an O vacancy with added Cl near the interface of amorphous SiO2 on amorphous InGaZnO4 (model 2), 3.2 Å into the amorphous InGaZnO4 from interface 1
functional: HISS
remark: one site in one model; not checked against measurements
energy released on binding a free Cl atom, with the defect in charge state +1 both before and after: 3.81 eV
energy gain on capture of a free Cl atom (positive if bound), Fermi level at the a-InGaZnO$_{4}$ conduction band minimum: 2.90 eV

an O vacancy with added Cl near the interface of amorphous HfO2 on amorphous In2O3, 0.0 Å into the amorphous HfO2 from interface 1
functional: HSE06
remark: one site in one model; a lower structure may be missing; not checked against measurements
Cl binding energy with E$_{F}$ at the valence band edge of a-In$_{2}$O$_{3}$ (free-atom reference, positive = bound): -0.06 eV
energy required to remove the Cl atom to a free atom, with the Fermi level at midgap of amorphous In$_{2}$O$_{3}$: 0.96 eV
energy gain on capture of a free Cl atom (positive if bound), Fermi level at the a-In$_{2}$O$_{3}$ conduction band minimum: 1.98 eV

an O vacancy with added Cl near the interface of amorphous Al2O3 on bixbyite In2O3(001), 2.4 Å into the bixbyite In2O3 from interface 1
functional: r2SCAN
remark: one site in one model; not checked against measurements
energy released on binding a free Cl atom, with the defect in charge state +1 both before and after: 3.10 eV
energy released on capturing an isolated chlorine atom from vacuum (E$_{F}$ − E$_{V}$ = 0 in bixbyite In$_{2}$O$_{3}$): 1.04 eV
chlorine binding energy referenced to the isolated atom (Fermi energy at the center of the bixbyite In$_{2}$O$_{3}$ bandgap, positive if favorable): 1.87 eV
binding energy relative to an isolated Cl atom with the Fermi level at the conduction band minimum of bixbyite In$_{2}$O$_{3}$ (positive = bound): 2.71 eV

a Si dangling bond (backed by two N and one O) with added Cl near the interface of Si4O5N2 on Si(001), 4.1 Å into the amorphous Si4O5N2 from interface 1
functional: HSE06
remark: one site in one model; the site was built around H, so may be tight; a lower structure may be missing; not checked against measurements
energy released on binding a free Cl atom, with the defect in charge state 0 both before and after: 2.37 eV
E$_{b}$ vs. free Cl atom (E$_{F}$ = E$_{V}$ of Si, positive if bound): 2.37 eV
Cl detachment energy to a free atom (electron chemical potential at Si midgap, positive if bound): 2.37 eV
binding energy relative to an isolated Cl atom with the Fermi level at the Si conduction band minimum (positive = bound): 2.37 eV